SrMoO4 in #141 by TASK => me* 1.57 mₑ
InB3N4 in Amm2, +0.75% biaxial strain in the (010) plane by PBEsol (remark: doubtful: two programs disagree under PBEsol) => me* 0.91 mₑ